Computed values

Formula & Symmetry & Theory & Result \\
\hline
SrCaSc$_{2}$O$_{5}$ & C2/m, monoclinic & DFT-PBE & net magnetization 0.00 μ_B/atom \\
Li$_{5}$IO$_{6}$ & C2/m, monoclinic & DFT-PBE & mass per unit volume 3.83 g/cm^3; formation energy ΔE$_{cp}$ relative to the most competing phases -211 meV per atom; cohesive energy of the solid 3.87 eV/atom \\
AuCu3-type ThSn$_{3}$ & - & DFT-r2SCAN & shear modulus μ 29 GPa; Young's modulus (Y) 76 GPa \\
Si2(CN2)N2 & Aea2 & DFT-PBE & formation energy per atom -0.63 eV/atom \\
NiBe & Pm-3m & DFT-r2SCAN & B$_{0}$ 199 GPa \\
Tl2ZnI4 & P21 & DFT-PBE & mass per unit volume 5.09 g/cm^3; formation energy ΔE$_{cp}$ relative to the most competing phases 1 meV per atom; cohesive energy of the solid 2.14 eV/atom \\
KBaZn2As2 & P63/mmc & DFT-r2SCAN & cell volume per atom 26.4 Å³/atom \\
TaRuSn & F-43m & DFT-r2SCAN & cell volume per atom 19.7 Å³/atom \\